First-principles data

transition-state theory on rev-vdW-DF2//r2SCAN+rVV10 gives MoCl5 adsorbed on a full inhibitor layer of acetone (bound by acetone → C3H5O* + ½ H2; 3.4 per nm²) on TiN (100), bare (1.78 nm² surface unit cell, gas-phase pressure of 10 Pa) (remark: not checked against measurements; with estimated vibrations) a log10 of the equilibrium fractional coverage by the intact molecule at 400 °C, ignoring reactions of -0.4.
transition-state theory on rev-vdW-DF2//r2SCAN+rVV10 gives SiCl4 adsorbed on amorphous HfO2 surface bearing 6.7 OH groups per nm² (1.19 nm² surface unit cell, gas-phase pressure of 10 Pa) (remark: not checked against measurements; one patch of a glass that a learned potential made) a log10 of the equilibrium fractional coverage by the intact molecule at 250 °C, ignoring reactions of -3.9.
transition-state theory on r2SCAN+rVV10 predicts that tris(acetylacetonato)ruthenium adsorbed on a full inhibitor layer of acetic acid (bound by AcOH → C2H3O2* + ½ H2; 7.6 per nm²) on bare Ru(0001) (1.57 nm² cell, gas at 10 Pa) (remark: not checked against measurements; with estimated vibrations) has a log10 of the equilibrium fractional coverage by the intact molecule at 250 °C, ignoring reactions of -10.7.
transition-state theory on r2SCAN+rVV10 gives RuO4 adsorbed on α-cristobalite SiO2(101) with 4.9 Si-H per nm² (1.63 nm² cell, gas at 10 Pa) (remark: not checked against measurements; a lower, reacted state exists) a log10 of the equilibrium fractional coverage by the intact molecule at 250 °C, ignoring reactions of -8.6.